Computed values

ScPt5Si (113) surface (space group #123) by r²SCAN -> electron work function 5.10 eV
Hf7WO16 (space group #225) by r²SCAN0 -> crystal density 11.07 g/cm³, decomposition energy (negative if stable) 85 meV/atom
K24Ag7TiF48 (space group #2) by r²SCAN -> formation energy from the elements -2.51 eV/atom
Rb3GaO3 (space group #12) by an optimally tuned hybrid (PBE-based) -> short-range HFX fraction αSR (tuned) 26.6 %, position variance ⟨r²⟩ − ⟨r⟩² of the tuning Wannier function 1.88 Å²
ZrPdSi (space group Pnma) by GGA-PBEsol -> V/N 16.1 Å³/atom
half-Heusler MnPtSn by r²SCAN -> spin polarization ratio at the Fermi energy (absolute value) 26 %
Cd8Te7S (space group F-43m) by r²SCAN -> K0 42 GPa
CaAu (space group #221) by r²SCAN -> crystal density 8.40 g/cm³, decomposition energy (negative if stable) 38 meV/atom, E_coh per atom 3.57 eV/atom, total density of states (TDOS) at EF 0.66 per eV per atom
Sc2MoO6 (space group #150) by r²SCAN -> shear modulus 71 GPa, Young's modulus of elasticity 186 GPa
Zr4SiC2 (space group P63/mmc), (10-11) surface by r²SCAN -> electron work function 3.23 eV
Ca2Pt7AlAs3 (space group #119), face: (0 0 1) by r²SCAN -> (001) surface energy (lowest-energy termination) 0.63 J m⁻², work function Φ of the (001) surface (lowest-energy termination) 4.87 eV
MgTe (space group Fm-3m) by r²SCAN+rVV10 -> K0 52 GPa